| Crystal | System | Theory | Mean in-plane Young's modulus of the sheet [N/m] |
|---|---|---|---|
| WTe2 (tungsten ditelluride) | nanosheet | PBE | 86.98 |
| InTe (indium monotelluride) | nanosheet | PBE+D3(BJ) | 43.80 |